Formula & Symmetry & Theory & Maximum polar LO phonon wavenumber [1/cm] \\
\hline
strontium tellurite & P2$_{1}$/c, #14 & r2SCAN & 795 \\